Simulation summary

Task: estimate the ωB97M-V/SMD//B3LYP-D4 with no outer waters result for aqueous [Y(C2H4NO2)(OH)(H2O)5]⁺ (dodecahedral, singlet, ligand bound by 1 amine N and 1 carboxyl O; ligand, in any protonation state: glycinate).
Answer: Wiberg bond index between Y and the carboxyl O of the ligand 0.40, Wiberg bond index between Y and the amine N of the ligand 0.30, Wiberg bond order of the Y–hydroxide bond 0.67, lowest Y–H2O bond order (Wiberg) 0.25 and largest Wiberg index between yttrium and any aqua ligand 0.29